Computed values

chalcopyrite BeSiN2, -1% isotropic strain within the (110) plane
functional: mBEEF
energy relative to the unstrained cell: 3.549 meV/atom
mean in-plane stress, positive in tension: -6.249 GPa

rhombohedral ordered Mg0.8Zn0.2O [R-3m], -0.8% isotropic strain within the (0001) plane
functional: rigid-ion Morse (force field)
energy relative to the unstrained cell: 1.364 meV/atom
mean in-plane stress, positive in tension: -2.934 GPa

orthorhombic Ge2N2O [Cmc2_1], +0.8% isotropic strain within the (001) plane
functional: GGA-PBEsol
energy relative to the unstrained cell: 1.101 meV/atom
mean in-plane stress, positive in tension: 1.607 GPa

Mg6TiO8 [Fm-3m], +0.75% uniaxial strain along [001]
functional: SevenNet-0 (machine-learned potential)
energy relative to the unstrained cell: 0.257 meV/atom
uniaxial stress, positive in tension: 1.044 GPa

monoclinic Ag3AlGa2O6 [C2/m], uniaxial strain ∥ [001]: -1%
functional: GGA-PBEsol
energy relative to the unstrained cell: 0.630 meV/atom
uniaxial stress, positive in tension: -1.723 GPa

m-HfO2, ε = +3% along [001], all other strain components zero
functional: GGA-PBEsol
energy relative to the unstrained cell: 8.900 meV/atom
uniaxial stress, positive in tension: 9.102 GPa

InGaN2 [P-4m2], +1% biaxial strain in the (100) plane
functional: r²SCAN
energy relative to the unstrained cell: 2.581 meV/atom
mean in-plane stress, positive in tension: 3.240 GPa

orthorhombic KLiO [Cmce], +0.75% [100]/[010] shear strain
functional: GGA-PBEsol
remark: doubtful: the cell may not be fully relaxed
energy relative to the unstrained cell: 0.013 meV/atom
shear stress: 0.049 GPa

rhombohedral Na2Li2CaP2 [R-3m], ε = -2.4% along [1-100], all other strain components zero
functional: GGA-PBEsol
energy relative to the unstrained cell: 3.311 meV/atom
uniaxial stress, positive in tension: -2.383 GPa

rhombohedral Na2SrPbCl6 [R3], +3.38% [11-20]/[1-100] shear strain
functional: GGA-PBEsol
energy relative to the unstrained cell: 0.716 meV/atom
shear stress: 0.242 GPa

SrCa2SSe2 [Immm], -1.2% biaxial strain in the (001) plane
functional: PET-MAD-S 1.6 (machine-learned potential)
energy relative to the unstrained cell: 2.482 meV/atom
mean in-plane stress, positive in tension: -1.287 GPa

Ca4Si2Se7S [Pm], -0.8% biaxial strain in the (100) plane
functional: PET-OMAD-S+D3(BJ) (machine-learned potential)
energy relative to the unstrained cell: 0.730 meV/atom
mean in-plane stress, positive in tension: -0.631 GPa

rhombohedral Sr2AsI [R-3m], uniaxial strain ∥ [1-100]: -1.5%
functional: GGA-PBEsol
energy relative to the unstrained cell: 1.169 meV/atom
uniaxial stress, positive in tension: -0.715 GPa

orthorhombic RaAlInTe4 [I222], uniaxial strain ∥ [100]: -1.2%
functional: r²SCAN
energy relative to the unstrained cell: 0.828 meV/atom
uniaxial stress, positive in tension: -0.561 GPa

α-SnS [Pnma], +1% biaxial strain in the (100) plane
functional: PET-OMAD-S (machine-learned potential)
remark: doubtful: it relaxed to a cell whose proportions differ from the given one's by over 8%
energy relative to the unstrained cell: 1.313 meV/atom
mean in-plane stress, positive in tension: 0.818 GPa

orthorhombic In3AlAs2Sb2 [Cmm2], ε = +1% along [010], all other strain components zero
functional: SevenNet-l3i5 (machine-learned potential)
energy relative to the unstrained cell: 0.683 meV/atom
uniaxial stress, positive in tension: 0.699 GPa

metacinnabar (HgS), uniaxial strain ∥ [001]: -1%
functional: Stillinger-Weber (force field)
energy relative to the unstrained cell: 0.392 meV/atom
uniaxial stress, positive in tension: -0.496 GPa

cubic KTaO3 [Pm-3m], uniaxial strain ∥ [111]: +1%
functional: rev-vdW-DF2
energy relative to the unstrained cell: 1.353 meV/atom
uniaxial stress, positive in tension: 2.676 GPa

WC-type TaC [P-6m2], +3.38% [11-20]/[1-100] shear strain
functional: PET-OMat-S (machine-learned potential)
energy relative to the unstrained cell: 5.939 meV/atom
shear stress: 4.961 GPa

Ag2HgBr2I2 [P1], +1.5% biaxial strain in the (010) plane, other dimensions held
functional: GGA-PBEsol
energy relative to the unstrained cell: 1.479 meV/atom
mean in-plane stress, positive in tension: 0.450 GPa

Zn5Se4Te [I-4m2], -2% biaxial strain in the (100) plane
functional: Stillinger-Weber (force field)
energy relative to the unstrained cell: 7.778 meV/atom
mean in-plane stress, positive in tension: -2.637 GPa

monoclinic CaTlSbBr2Cl4 [C2], uniaxial strain ∥ [001]: +1.5%
functional: r²SCAN
energy relative to the unstrained cell: 0.213 meV/atom
uniaxial stress, positive in tension: 0.131 GPa

RuB2 [Pmmn], +2.25% shear strain between [001] and [100]
functional: PET-OMat-S (machine-learned potential)
energy relative to the unstrained cell: 1.766 meV/atom
shear stress: 2.686 GPa

cubic Li2O [Fm-3m], (110) biaxial strain, ε_∥ = -4.5%, ε_⊥ = 0
functional: rigid-ion Morse (force field)
energy relative to the unstrained cell: 35.14 meV/atom
mean in-plane stress, positive in tension: -17.04 GPa

MgSiO3 ilmenite, +2.25% [11-20]/[0001] shear strain
functional: r2SCAN+D3(BJ)
energy relative to the unstrained cell: 1.570 meV/atom
shear stress: 2.581 GPa

tetragonal TaP [I4_1md], -1.6% isotropic strain within the (001) plane
functional: DFT-LDA
energy relative to the unstrained cell: 10.61 meV/atom
mean in-plane stress, positive in tension: -6.818 GPa

orthorhombic PtPd2 [Cmcm], ε = -4.5% along [001], all other strain components zero
functional: EAM (force field)
energy relative to the unstrained cell: 31.62 meV/atom
uniaxial stress, positive in tension: -15.93 GPa

tetragonal ZrNi6Al [P4/mmm], +3% isotropic strain within the (110) plane
functional: MACE-MPA-0 (machine-learned potential)
energy relative to the unstrained cell: 21.14 meV/atom
mean in-plane stress, positive in tension: 8.934 GPa

rhombohedral ordered Si0.5Ge0.5 [R-3m], +1% isotropic strain within the (11-20) plane
functional: GGA-PBEsol
energy relative to the unstrained cell: 2.407 meV/atom
mean in-plane stress, positive in tension: 1.786 GPa

β-CoGa, ε = +2% along [001], all other strain components zero
functional: LAK
energy relative to the unstrained cell: 3.776 meV/atom
uniaxial stress, positive in tension: 4.842 GPa

CdMgS2 [Pmn21], -1.2% uniaxial strain along [001]
functional: GGA-PBEsol
energy relative to the unstrained cell: 0.284 meV/atom
uniaxial stress, positive in tension: -0.315 GPa

tetragonal AgIn2PSe2 [I-4m2], +0.5% isotropic strain within the (001) plane
functional: PET-MAD-S 1.6 (machine-learned potential)
energy relative to the unstrained cell: 0.225 meV/atom
mean in-plane stress, positive in tension: 0.263 GPa